{"formula": "wurtzite aluminum nitride", "sg": "P6_3mc, hexagonal", "case": "pair made of a Zr dopant on an Al site and a N vacancy, charge 0, spin 1, about Cs symmetry, nucleus: Al with 4 N at 1.88 to 1.90 Å, 3.31 Å from the atom with the most spin, mean of 2 alike", "xc": "r2SCAN on HSE06 geometries", "remark": "the sign means little, as η is near 1", "²⁷Al quadrupolar coupling constant [MHz]": -1.67}
{"formula": "theta-aluminum oxide", "case": "pair made of a N dopant on an O site and an Al vacancy, charge -2, spin 1, on the Al site with 4 O at a mean 1.77 Å and the O site with 3 Al at a mean 1.83 Å, about Cs symmetry, nucleus: Al with 5 O at 1.84 to 2.09 Å and 1 N at 1.93 Å, 1.93 Å from the atom with the most spin, mean of 2 alike", "xc": "DFT-HSE06", "²⁷Al quadrupolar coupling constant [MHz]": -4.17, "η": 0.84, "net spin within the atom's Voronoi cell [electrons]": 0.008, "site-projected net spin of s character (PAW sphere) [electrons]": -0.002, "d-orbital spin population in the atom's PAW sphere [electrons]": 0.005}